Calculated properties

formula & symmetry & method & cell volume per atom [Å³/atom] \\
\hline
rhombohedral Nb3V2Mn7 & R3m, No. 160 & DFT (r2SCAN) & 13.9 \\
hexagonal La2Rh3C2 & P63/mmc, No. 194 & DFT (r2SCAN) & 15.9 \\
Mo2MnB2 & P4/mbm & r²SCAN+rVV10 & 10.6 \\
orthorhombic Sr4SiSe2 & Pmmn, No. 59 & DFT (r2SCAN) & 33.8 \\
monoclinic Bi2CrSbS6 & P21/c, No. 14 & r²SCAN+rVV10 & 22.9 \\
CuHgO2 & I41/a & DFT (r2SCAN) & 12.9 \\
orthorhombic AuAl5Si4 & Cmcm, No. 63 & DFT (r2SCAN) & 18.6 \\
Zr3CoZn & Cmcm & DFT (r2SCAN) & 18.8 \\